Computed values

Sr4AuZn3 in Pmm2, no. 25 (under biaxial strain of -1% in the (001) plane) was studied in r2SCAN, where its longest Au–neighbour distance in the first coordination sphere equals 2.686 Å and its (001) out-of-plane strain equals 1.306 %. Within r2SCAN, Ba3Mg6Pt3Ag2Au in Fmm2, no. 42 (under biaxial strain of +1.5% in the (010) plane) is found to have a longest Au–neighbour distance in the first coordination sphere of 2.929 Å and a (010) out-of-plane strain of -1.473 %. Sr4PdAu3 in Pmm2 (+0.75% uniaxial strain along [001]) was studied in r2SCAN, where its longest Au–neighbour distance in the first coordination sphere equals 3.370 Å and its mean strain normal to the load axis equals -0.224 %. Within r2SCAN, VAu in P4/mmm, no. 123 (+3% [001] uniaxial strain, lateral dimensions fixed) is found to have a longest Au–neighbour distance in the first coordination sphere of 2.858 Å. Y4AuAsSe2 in P2/m, no. 10 (+0.8% strain applied along the [010] axis) was studied in r2SCAN, where its longest Au–neighbour distance in the first coordination sphere equals 2.900 Å and its mean strain normal to the load axis equals -0.262 %. AuIn2 in Pnma, no. 62 was studied in r2SCAN, where its longest Au–neighbour distance in the first coordination sphere equals 3.177 Å. CaLaAuSSe2 in Cmcm, no. 63 (at p = 4 GPa) was studied in r2SCAN, where its longest Au–neighbour distance in the first coordination sphere equals 2.582 Å and its (V − V0)/V0 equals -6.183 %. Within PBEsol, AuAg2Te2 in C2/m, no. 12 (under biaxial strain of -2.4% in the (010) plane) is found to have a longest Au–neighbour distance in the first coordination sphere of 2.943 Å and a (010) out-of-plane strain of 1.471 %. NaAuO2 in Cmcm, no. 63 (+2% strain applied along the [010] axis) was studied in PBEsol, where its longest Au–neighbour distance in the first coordination sphere equals 2.009 Å and its mean strain normal to the load axis equals -0.697 %. Pt2Ag5Au5 in Pmmm, no. 47 (-1% strain applied along the [010] axis) was studied in r2SCAN, where its longest Au–neighbour distance in the first coordination sphere equals 2.919 Å and its mean strain normal to the load axis equals 0.415 %. RbZnAuTe2 in Cmme, no. 67 (under biaxial strain of +1.2% in the (010) plane) was studied in HSE06, where its longest Au–neighbour distance in the first coordination sphere equals 2.595 Å and its (010) out-of-plane strain equals -1.002 %. La2Ni2Au in Cmmm (-1.6% biaxial strain in the (001) plane) was studied in r2SCAN, where its longest Au–neighbour distance in the first coordination sphere equals 2.716 Å and its (001) out-of-plane strain equals 1.767 %.